We ran DFT-PBEsol on YSc₂InN₄ [P2/m, no. 10] and found that its lattice constant a is 5.619 Å, its lattice constant b is 3.273 Å, its lattice constant c is 5.687 Å, its density is 5.903 g/cm³, its mean distance to the nearest neighbour is 2.272 Å and its β of the conventional cell is 109.9 °. We ran DFT-r2SCAN on Pb2ZrTiO6 [P4/mmm] (at 3 GPa) and found that its lattice constant a is 4.050 Å, its lattice constant c is 8.019 Å, its density is 8.199 g/cm³, its mean distance to the nearest neighbour is 2.138 Å, its shortest distance from Pb to its first shell of neighbours is 2.775 Å and its longest distance from Pb to its first shell of neighbours is 2.927 Å. When ZnSO₄ [F4̄3m, no. 216] is calculated with DFT-PBE, the lattice constant a is 7.863 Å, the density is 2.205 g/cm³ and the mean distance to the nearest neighbour is 1.550 Å. As measured, ZnSO4 (orthorhombic, Pnma) has a density of 3.8 g/cm³ (298 K). We ran DFT (LDA) on InScZnO4 [R3m] (+1% biaxial strain in the (0001) plane) and found that its lattice constant a is 3.404 Å, its lattice constant c is 25.87 Å, its density is 5.547 g/cm³, its mean distance to the nearest neighbour is 2.016 Å, its shortest distance from Sc to its first shell of neighbours is 1.966 Å and its longest distance from Sc to its first shell of neighbours is 2.108 Å. When Pt3NiSi4 [Pm] is calculated with DFT-PBE, the lattice constant a is 5.500 Å, the lattice constant b is 3.569 Å, the lattice constant c is 5.948 Å, the density is 10.76 g/cm³, the mean distance to the nearest neighbour is 2.390 Å and the β of the conventional cell is 90.21 °. We ran PBE+D3(BJ) on WPF [P6̄m2, no. 187] (under 2 GPa pressure) and found that its lattice constant a is 2.800 Å, its lattice constant c is 12.59 Å, its density is 9.080 g/cm³, its mean distance to the nearest neighbour is 2.409 Å, its shortest distance from P to its first shell of neighbours is 2.518 Å and its longest distance from P to its first shell of neighbours is 2.800 Å. When KBiTe2 [R-3m] (+1.6% biaxial strain in the (0001) plane) is calculated with DFT-PBE, the lattice constant a is 4.670 Å, the lattice constant c is 24.61 Å, the density is 5.394 g/cm³, the mean distance to the nearest neighbour is 3.300 Å, the shortest distance from Bi to its first shell of neighbours is 3.203 Å and the longest distance from Bi to its first shell of neighbours is 3.203 Å. We ran DFT (LDA) on ordered Zr₀.₂Ti₀.₈N [R3̄m, no. 166] and found that its lattice constant a is 3.003 Å, its lattice constant c is 36.82 Å, its density is 6.111 g/cm³, its mean distance to the nearest neighbour is 2.110 Å, its shortest distance from Ti to its first shell of neighbours is 2.091 Å and its longest distance from Ti to its first shell of neighbours is 2.107 Å.